Calculated properties

Crystal & Symmetry & Functional & Result \\
\hline
K2H2Se & C2/c & PBEsol & formation energy -0.66 eV/atom \\
silver tin cadmium chloride (Ag$_{2}$SnCdCl$_{6}$) & R3, rhombohedral & MACE-MPA-0 (machine-learned potential) & bulk modulus K 38 GPa \\